{"formula": "InGaZnO4 (amorphous, low density, 5.53 g/cm³)", "case": "O atom (bonded to 1 In, 1 Ga and 1 Zn at 1.91 to 2.04 Å), defect-free, quenched sample 6", "xc": "LAK on r²SCAN geometries", "remark": "such values missed their lab check; a learned potential made the glass; the sign means little, as η is near 1", "C_Q(¹⁷O) [MHz]": 4.18}